According to DD-RSH-CAM, Mg on Zn's site in MgZn7O8 [Cm] (site 2a at 0.58 0 0.67) has a (2+/0) charge transition level above the VBM of 0.23 eV and a (2+/0) charge transition level below the CBM of 4.14 eV.